Computed values

| formula | symmetry | case | method | remark | result |
|---|---|---|---|---|---|
| ordered AlAs0.2Sb0.8(100) | No. 44 | 4.3 Å thick film | r²SCAN | - | surface energy per unit area 0.55 J/m^2 |
| RbHgTlCl6(11-20) | No. 149 | 3.4 Å thick film | GGA-PBEsol | - | CBM depth below vacuum 4.45 eV |
| HfVMn4 | F-43m | - | PBEsol+DMFT | - | largest persistent d-electron local moment in the paramagnet 0.988 μ_B; largest instantaneous d-shell magnetic moment 2.287 μ_B |
| Ni2SnSb(11-20) | No. 187 | 5.9 Å thick film | HSE | - | work function φ 4.50 eV |
| ThIrBi | No. 216 | - | r²SCAN | - | enthalpy of formation -0.86 eV per atom |
| Ti2RhC | No. 166 | S_C, 1 in every 7 substituted | HSE | - | N(E) within ~0.4 eV of EF 0.421 states/eV per atom |
| ordered NbPd2In0.5Ga0.5 | No. 47 | - | GGA-PBEsol | - | N(E) within ~0.4 eV of EF 0.649 states/eV per atom |
| YInSe3 | No. 160 | sheet, 1 layer thick | r²SCAN+D3(BJ) | doubtful | CBM depth below vacuum 4.32 eV |
| ordered In0.5Ga0.5S0.25Se0.75 | No. 1 | Vac_Se (q = 0) (site 4 of 6), 32-atom cell, chemical potentials of the pure elements | r²SCAN+D3(BJ) | - | formation enthalpy 2.66 eV |
| Te | P3121 | Cu substituting for Te, 1 in 27 | HSE | doubtful: it includes the strain energy of another functional's geometry | energy of substitution 0.96 eV |
| CuRhF6 | No. 148 | Bi_Rh, 1 in every 4 substituted | DFT-LDA | - | total spin moment ms of the cell 7.95 μ_B; largest local spin magnetic moment μ_spin 0.799 μ_B |
| cinnabar CdTe | P3121 | Se substituting for Te, 1 in 12 | GGA-PBEsol | - | energy of substitution -0.29 eV |
| Ba3Mg2Cu2Sb4 | No. 164 | Vac_Cu (q = 0), 44-site supercell | HSE | doubtful: the k-mesh, or the interpolation on it, may be too coarse | calculated widest gap in the density of states around EF 0.577 eV |
| Cu2ZnSiSSe3 | No. 8 | - | DFT-LDA | - | calculated energy gap 0.49 eV |
| NaFeGe2O6 pyroxene | - | Vac_Fe (q = 0), 40-site supercell | GGA-PBEsol | not the ground state | total spin moment ms of the cell 12 μ_B; largest local spin magnetic moment μ_spin 3.633 μ_B |
| Ta5MoN6 | No. 174 | Mo_Ta (q = 0) (site 3 of 4), 36-site supercell | r²SCAN | - | average outward relaxation of the first-neighbor shell around the defect 0.005 Å; maximum host-atom displacement Δr_max 0.030 Å |
| SrRhGa | P4/nmm | (101) surface, 3.7 Å film | DFT-LDA | doubtful | N(E) within ~0.2 eV of EF 0.524 states/eV per atom |
| ordered Ag3In0.5Al0.5(11-20) | No. 148 | 11.5 Å thick film | HSEsol | - | work function φ 4.16 eV |
| TaW3S2Se6 | No. 25 | Vac_Se (q = 0) (site 1 of 3), 24-site supercell | r²SCAN+rVV10 | - | average outward relaxation of the first-neighbor shell around the defect -0.066 Å; maximum host-atom displacement Δr_max 0.098 Å |
| Y2SiS | I41/amd | - | SevenNet-l3i5 (machine-learned potential) | - | stiffness matrix element C44 18.72 GPa; isotropic Poisson ratio (VRH) 0.300 |
| Zr2TiRuN4 | No. 11 | Vac_Zr (q = 0) (site 2 of 2), 32-atom cell, chemical potentials of the pure elements | optB88-vdW | doubtful: it includes the strain energy of another functional's geometry | formation enthalpy 3.55 eV |
| Ti3Ni2(110) | No. 123 | 4.2 Å thick film | GGA-PBEsol | - | work function φ 4.00 eV |
| Cu3AsS4 | No. 215 | Na_As, 1 in every 4 substituted | GGA-PBEsol | - | N(E) within ~0.4 eV of EF 0.488 states/eV per atom |
| α-triphosphorus pentanitride | No. 15 | Se_N (site 2 of 3), 1 in every 20 substituted | GGA-PBEsol | - | energy of substitution 4.62 eV |
| Si4C3Ge(100) | No. 31 | 8.0 Å thick film | PET-OMat-S (machine-learned potential) | - | surface energy per unit area 1.40 J/m^2 |
| Ca3YAl8 | No. 156 | Vac_Ca (q = 0) (next to 12 Al, 3 Ca and 1 Y), 36-site supercell | r²SCAN-L | - | N(E) within ~0.4 eV of EF 0.515 states/eV per atom |
| Zr4TiZn(110) | No. 123 | 4.4 Å thick film | r²SCAN | - | work function φ 3.89 eV |
| Mn3Co2Te6 | R-3 | - | TM | doubtful | total magnetic moment per atom 0.81 Bohr magnetons per atom |
| Cd2HgSe2Te(11-20) | No. 156 | 6.6 Å thick film | r²SCAN+D3(BJ) | - | surface energy per unit area 0.39 J/m^2 |
| Ru2Ni3Cu2 | No. 166 | - | GGA-PBEsol | - | total magnetic moment per atom 0.23 Bohr magnetons per atom |
| Sr2Pt2Al3 | C2/m | (001) surface, 19.4 Å film | DFT-LDA | - | work function φ 3.07 eV |
| titanium | No. 191 | Re_Ti (11-fold site), 1 in every 36 substituted | GGA-PBEsol | - | energy of substitution -0.27 eV |